Simulation summary

[G0W0@r2SCAN, plus r2SCAN's shift by spin-orbit coupling] chalcopyrite CdGeAs2 (I-42d), on the r2SCAN+rVV10 structure: computed least direct gap = 0.37 eV [experimental value: band gap 0.55 eV (chalcopyrite)]